According to r2SCAN+rVV10, a neutral Te vacancy in Cs2AgTaTe4 (space group Fddd) has a vacancy-induced Δμ<sub>tot</sub> of 0.00 μB.